Calculated properties

Calculations on a neutral selenium-on-sulfur antisite defect (site 1 of 3) in Hf4S3Se3Te2 (P1, #1) (24-atom supercell) with r2SCAN+D3(BJ) yield a density of states within about 0.4 eV of the Fermi energy of 0.144 states/eV per atom.
Calculations on a neutral Se-on-Cl antisite in Ni3Se4O10Cl2 (C2/m) (38-atom cell) with r²SCAN (remark: not the ground state) yield an average outward displacement of the defect's nearest neighbors of -0.020 Å and a displacement d_max of the most displaced host atom of 0.075 Å.